Simulation summary

## SrGeSn2O6 (Imm2)
DFT (PBEsol) results
remark: doubtful: this method may have relaxed the cell to another structure than the given one
lowest zone-centre optic mode frequency (negative when imaginary): 67.13 cm^-1
⟨ε_∞⟩: 5.191

## Mo2Ru4AgAl (R-3m), -3.6% uniaxial strain along [0001], other dimensions held
r2SCAN meta-GGA results
density of states within about 0.2 eV of the Fermi energy: 0.291 states/eV per atom
energy difference ΔE with respect to the unstrained lattice: 26.50 meV per atom
uniaxial tensile stress (negative in compression): -17.35 GPa

## TiAl3-type Pd3In, [110] axis strained uniaxially by +0.75%
optB88-vdW results
density of states within about 0.2 eV of the Fermi energy: 0.405 states/eV per atom
average Fermi velocity: 6.462 10⁵ m/s
energy difference ΔE with respect to the unstrained lattice: 0.301 meV per atom
uniaxial tensile stress (negative in compression): 0.690 GPa

## Mn4SSeTe2 (R3m), on the lattice of Zn4SSeTe2
HSE06 hybrid DFT results
max. atomic spin moment m_s: 4.559 Bohr magnetons

## Ru2PtAl3 (Cmmm), at 3 GPa
HSE06 hybrid DFT results
lowest zone-centre optic mode frequency (negative when imaginary): 116.0 cm^-1

## rhombohedral ordered Hf0.25Zr0.75Cl2 (R3m)
optB88-vdW results
E_form: -1.9 eV/atom

## orthorhombic ReRh2 (Immm)
r2SCAN meta-GGA results
remark: without LO-TO splitting
ω_max(Γ): 245 cm^-1

## tetragonal LaZn2HgSi (I4mm)
r2SCAN meta-GGA results
a-axis lattice constant: 4.278 angstrom
c-axis length: 11.10 angstrom
mass per unit volume: 8.147 g/cm³
mean nearest-neighbour distance: 2.698 angstrom